Calculated properties

| compound | symmetry | system | theory | remark | result |
|---|---|---|---|---|---|
| single W adatom on Ag(1 ML, pseudomorphic)/Mo(110) | - | - | transition-state theory on r2SCAN+rVV10 | not checked against measurements; the clean slab's structure differs between functionals; the added element's arrangement is assumed | rate per path of hopping in the easiest direction (25 °C) 2.2e+07 s⁻¹; rate per path of hopping in the easiest direction (100 °C) 2.1e+08 s⁻¹; rate per path of hopping in the easiest direction (250 °C) 2.8e+09 s⁻¹; rate per path of hopping in the easiest direction (400 °C) 1.2e+10 s⁻¹ |
| Heusler ScCu$_{2}$In | Fm$\bar{3}$m, #225 | single-crystalline, (001) top surface, I ∥ [110], specularity parameter p = 0 at all surfaces | r2SCAN + a Boltzmann size-effect model | not checked against measurements; its bulk resistivity comes from a calculation that missed its lab check | thin-film resistivity at 295 K (5 nm thick) 24.0 μΩ cm; thin-film resistivity at 295 K (10 nm thick) 19.2 μΩ cm; thin-film resistivity at 295 K (20 nm thick) 16.6 μΩ cm |
| reactant complex of the gas-phase ligand exchange Ru(CH3)Cp(CO)2 + AlH3 → RuH(CH3)(CO)2 + AlH2Cp | - | multiplicity = 1 | ωB97X-D3(BJ) | - | Al-C distance (bond that the reaction forms) 3.08 Å; Al-C Mayer bond order (bond that the reaction forms) 0.08 |
| amorphous InGaO_x (In/Ga = 1/1) | - | O atom (bonded to 1 In and 2 Ga; 3.11 Å from the defect) at an O vacancy (charge 0; the missing O was bonded to 1 In and 3 Ga; nearest metals In at 1.5 Å, Ga at 1.6 Å, Ga at 2.7 Å, Ga at 2.7 Å and Ga at 3.1 Å) | LAK on r2SCAN geometries | such values missed their lab check; a learned potential made the glass; includes a lasting rearrangement of the glass | quadrupole coupling C_Q of ¹⁷O 3.92 MHz |
| substrate-free HfO$_{2}$ film 5 cation layers thick, cut parallel to the (101) plane of the tetragonal P42/nmc crystal | - | 3 adsorbed HCl per face per 45 Å² surface unit cell, indices based on a 3.6 × 3.6 × 5.2 Å unit cell | r2SCAN+rVV10 | not checked against measurements; it may have no barrier to the lower form; only metastable | effective coordination number in cation layer 1 (counted from the surface, mean of both faces) 5.9; effective coordination number in cation layer 2 (counted from the surface, mean of both faces) 6.3; effective coordination number in cation layer 3 (counted from the surface, mean of both faces) 6.5 |
| gas-phase reaction MoBr4 + NH3 → MoBr3(NH2) + HBr | - | - | PBE0-D3(BJ) | not checked against measurements; the barrier from the reactants' complex may be much higher | activation enthalpy at 298 K (one step, from separated reactants) 60.6 kJ/mol; activation entropy at 298 K and 1 bar (one step, from separated reactants) -131 J/(mol K) |
| cubic BAs | F-43m | interstitial O, neutral, 1e20 defects/cm³ | r2SCAN + T-matrix and Boltzmann transport | this method missed its lab check; rough, as an atom is too loosely held to be harmonic | lattice thermal conductivity at 300 K (with only the defect's force-constant change, as if it had no mass) 209 W/(m K) |
| methylated amorphous SiO2 (a model of SiOCH), with 2.8 Si-CH3 and 1.4 OH per nm² | - | reaction O-H* + Si(nPr)Cl3 → O-Si(nPr)Cl2* + HCl (Si(nPr)Cl3 = trichloro(propyl)silane), 1.45 nm² cell | r2SCAN+rVV10 | one patch of a glass that a learned potential made; the slab may have a lower form | Bader charge of the reacting O atom at the transition state -1.52 e; Bader charge of the reacting H atom at the transition state 0.64 e; Bader charge of the reacting Si atom at the transition state 2.96 e; Bader charge of the reacting Cl atom at the transition state -0.76 e |
| Al(N(CH$_{3}$)$_{2}$)Cl$_{2}$* → Al(N(CH$_{3}$)$_{2}$)Cl* + Cl* on the Al-terminated γ-TiAl(110) surface | - | - | RPBE//rev-vdW-DF2 | this method puts whole depositions too far uphill | reaction energy (each species adsorbed separately) 0.14 eV |
| gold (Au) | Fm$\bar{3}$m, #225 | Cu at a substitutional site (CuAu) | r²SCAN | - | relaxation volume (216-site supercell) -5.4 Å³; distance from the defect atom to the nearest Au atom 2.86 Å; Bader charge of the Cu defect atom 0.44 e |
| ZnInGaO4 | R3m | W on Zn's site, ordered model, charge +4, no free-carrier scattering, 1e20 defects/cm³ | HSE06 (partly with r2SCAN force constants) + T-matrix and Boltzmann transport | the same calculation in r2SCAN missed its lab check on dopants that give free carriers; the defect's scattering is probably a little low; the real, disordered material conducts heat much less well | lattice thermal conductivity at 300 K (perpendicular to c) 16.6 W/(m K); lattice thermal conductivity at 300 K (along c) 13.1 W/(m K) |
| the aqueous cleavage of the Si-O bond of Si(OSiH3)(OH)F-OSiH3 (a cluster model of SiO2) by F⁻ | - | 3 further explicit waters, etchant at 1 mol/L, associative path | ωB97M-V/C-PCM//B3LYP-D4 | this method missed its lab check | Gibbs energy barrier at 25 °C (largest rise from the reactants or any minimum reached first) 66.4 kJ/mol; log10 of the Eyring rate per bond in s⁻¹ (25 °C, 1 mol/L of etchant) 1.2 |
| the gas-phase ion-pair formation e⁻ + BBr3(OMe2) → BBr3⁻ + Me2O⁺ + e⁻ | - | - | CCSD(T)//ωB97X-D3(BJ) | not checked against measurements | thermochemical threshold energy at 0 K 9.64 eV |
| aluminium (Al) | - | $\mathrm{V_{Al}}$ migration, path: a nearest-neighbour hop | r²SCAN | the same calculation in PBEsol missed its lab check | migration volume (positive if pressure raises the barrier) 3.7 Å³; slope of the migration barrier with tensile biaxial strain in the (111) plane (minimum over orientations) -27 meV/%; slope of the migration barrier with tensile biaxial strain in the (111) plane (maximum over orientations) -24 meV/%; slope of the migration barrier with tensile strain under uniaxial stress along [100] (minimum over orientations) -53 meV/%; slope of the migration barrier with tensile strain under uniaxial stress along [100] (maximum over orientations) 16 meV/% |
| amorphous In-Ga-Zn oxide (In:Ga:Zn = 2:1:2) | - | O atom (bonded to 3 In; 2.91 Å from the defect) at an O vacancy holding one H (charge -1; as H on metal; the missing O was bonded to 3 In and 1 Ga; nearest metals Ga at 1.6 Å, In at 2.2 Å, In at 2.4 Å, In at 2.5 Å and Ga at 3.4 Å) | r²SCAN | such values missed their lab check; a learned potential made the glass; the structure isn't a minimum in HSE06; it may ionize in a larger cell; metals trap two of the electrons, and in HSE06 such forms are almost never as stable as charge +1 | quadrupole coupling C_Q of ¹⁷O 6.02 MHz; field-gradient asymmetry η 0.14 |
| the product complex of the gas-phase ligand exchange Ir(EtCp)(cod) + Al(CH3)3 → Ir(CH3)(cod) + Al(EtCp)(CH3)2 | - | singlet; cod: 1,5-cyclooctadiene | ωB97X-D3(BJ) | - | entropy at 298 K and 1 bar relative to the separated reactants -198.9 J/(mol K); Ir-Al distance (additional bond between the two reactants) 2.46 Å; Ir-Al Mayer bond order (additional bond between the two reactants) 0.53; total Hirshfeld charge on the first reactant's atoms 0.18 e |
| H$_{3}$PO$_{4}$-assisted hydrolysis of the Si–N bond in the silicon nitride cluster model Si(NH$_{2}$)$_{3}$-N(SiH$_{3}$)$_{2}$ in aqueous solution | - | 3 extra explicit H2O, [etchant] = 1 M, associative pathway | LC-ωPBE-D3(BJ)/SMD//B3LYP-D4 | this method missed its lab check; in ωB97M-V/SMD it lies below a neighboring minimum, so is no barrier from that side | Gibbs energy of the third transition state relative to the separated reactants (H transfer, 25 °C) -60.3 kJ/mol |
| bare α-Al2O3(0001) | - | C atom (bonded to H and 2 C; one of 3 alike) of intact adsorbed pyridine, coverage 0.73 per nm² | r2SCAN on r2SCAN+rVV10 geometries | less sure, as electrons probably drifted into a level that the hole pulls down | Bader charge of C (with the core hole, counting its charge) -1.23 e; adsorbate's gain of Bader electrons with the core hole (which overstates the charge transfer) 0.18 |
| amorphous In-Ga-Zn oxide (In:Ga:Zn = 3:2:1) | - | O atom (bonded to 2 In and 1 Ga; 2.89 Å from the defect) at an O vacancy holding one H (charge +1; as H on metal; the missing O was bonded to 2 In, 1 Ga and 1 Zn; nearest metals Ga at 1.9 Å, Zn at 2.5 Å, In at 2.7 Å, In at 3.1 Å and In at 3.6 Å) | LAK on r2SCAN geometries | such values missed their lab check; a learned potential made the glass | quadrupole coupling C_Q of ¹⁷O 4.77 MHz |
| β-trisilicon tetranitride | - | N vacancy (VN), charge -1, on the N site with 3 Si at 1.73 to 1.74 Å, atom: Si with 3 N at 1.73 to 1.80 Å, 1.7 Å from the defect | r²SCAN | the vacancy's electrons may be shared out unevenly | Bader charge of Si (ground state) 1.94 e; change in the Bader charge of Si (from the perfect crystal) -1.14 e |
| Ta_Zr in free-standing monolayer 1T-ZrS$_{2}$ | - | - | rev-vdW-DF2 | not checked against measurements | formation energy when neutral (from bcc Ta and hcp Zr) 2.01 eV |
| carborundum (SiC) | P6$_{3}$mc, #186 | substitutional Si on the C site at the (3,1) single Shockley stacking fault on the (0001) plane, 4H polytype, Zhdanov stacking sequence running towards the silicon face, in the 0 charge state | r2SCAN (VASP) | - | shortest Si-Si distance (on the site nearest the fault plane) 2.146 Å; displacement of Si off its site (on the site nearest the fault plane) 0.02 Å; shortest Si-Si distance (far from the fault) 2.147 Å; displacement of Si off its site (far from the fault) 0.02 Å; relaxation volume (far from the fault) 15.7 Å³ |
| CH$_{2}$C(O)O* + O* -> CHC(O)O* + OH* on Rh (111) | - | - | optB88-vdW//rev-vdW-DF2 | the same calculation in rev-vdW-DF2 missed its lab check | activation barrier from the separately adsorbed reactants 1.75 eV |
| Mo at the (11-24)[1-100] symmetric tilt grain boundary in hcp Ru | - | one solute atom per 0.65 nm² | PBEsol | only its sign in r2SCAN was checked against measurements | Rice-Wang change in the work of separation per solute atom (negative if embrittling) (solute at its most stable site on either fracture surface) -0.08 eV |
| Si-Si scission by H2O(l) (Si model cluster: Si(OH)$_{3}$-SiH$_{3}$) | - | extra explicit H2O: 4, medium: pure water, mechanism: associative | DLPNO-CCSD(T)/CBS//B3LYP-D4 plus ωB97M-V/SMD solvation | this method missed its lab check | Gibbs energy of the reactant complex relative to the separated reactants (25 °C) 13.8 kJ/mol; Gibbs energy of the intermediate relative to the separated reactants (adduct, 25 °C) 58.5 kJ/mol; Gibbs energy of the second transition state relative to the separated reactants (Si-Si breaks and 2 H transfers, 25 °C) 106.3 kJ/mol; Gibbs energy of the product complex relative to the separated reactants (25 °C) -92.7 kJ/mol |
| reaction Cu(acac)2(g) + 28/9 Al(CH3)3(g) → CuAl2(s) + 10/9 Al(acac)(CH3)2(g) + 8/9 CH2CCHCCH(g) + 16/9 CO(g) + 4/3 H2(g) + 16/3 CH4(g) | - | acac: acetylacetonate | RPBE//rev-vdW-DF2 | this method missed its lab check, putting depositions too far uphill | electronic reaction energy -0.58 eV; reaction free energy with each gas at 1 bar (200 °C) -4.47 eV; reaction free energy with each gas at 1 bar (300 °C) -5.18 eV; reaction free energy with each gas at 1 bar (400 °C) -5.88 eV |
| the Σ11 (441)/(-2-25)[1-10] asymmetric tilt grain boundary in CsCl-type RuAl | - | - | LAK + Landauer transport | the same calculation in r2SCAN missed its lab check on pure metals' clean boundaries | specific resistance 1.40 fΩ m²; mean electron reflection probability (incident from the (441) grain) 65.7 %; mean electron reflection probability (incident from the (-2-25) grain) 65.3 %; Landauer conductance per area 0.4668 ×10¹⁵ S/m² |
| second transition state in the aqueous cleavage of the Ge-O bond of Ge(OH)3-OSiH3 (a cluster model of SiGe's oxide) by NH3 | - | 3 further explicit waters, etchant at 1 mol/L, associative path; at this point: Ge-O forms | ωB97M-V/SMD//B3LYP-D4 | - | Ge-O Wiberg bond order (bond to the leaving group) 0.64; intrinsic atomic orbital charge on the central Ge 1.69 e; intrinsic atomic orbital charge on the leaving O -1.00 e; Ge-O Wiberg bond order (forming bond) 0.09 |
| m-Hf$_{0.5}$Zr$_{0.5}$O$_{2}$ (space group P21/c) with substitutional Al at 6.25% and Gd at 6.25% of cation sites plus charge-compensating vacancies at 3.12% of O sites | - | fully relaxed Hf$_{14}$Zr$_{14}$Al$_{2}$Gd$_{2}$O$_{62}$ supercell, one special quasi-random structure | LDA | not checked against measurements; a more distorted form of the stress-free monoclinic phase is lower | shortest edge of the pseudocubic cell 5.111 Å; middle edge of the pseudocubic cell 5.130 Å; longest edge of the pseudocubic cell 5.251 Å |
| XeF$_{2}$(ads) on clean W(110) | - | coverage 0.88 per nm², reacted: split into Xe (on W) and 2 × F (on W), 2 Xe-F bonds opened | r2SCAN+rVV10 | this method missed its lab check | reactive adsorption energy from the gas (negative if exothermic) -7.20 eV |
| gaseous PbI2 | - | name: lead diiodide | ωB97M-V//ωB97X-D3(BJ) | - | change in the cation's energy on relaxing from the neutral's geometry (the cation is rearranged) -0.60 eV; change in the anion's energy on relaxing from the neutral's geometry -0.26 eV |
| anatase-phase TiO$_{2}$ | - | (100)-oriented film under -1% biaxial strain, space group Imma | r2SCAN+rVV10 | not checked against measurements | mean bond length of Ti 1.939 Å; shortest bond of Ti 1.911 Å; effective coordination number of Ti 6; largest displacement of Ti from its ideal site 0.02 Å; largest displacement of O from its ideal site 0.01 Å |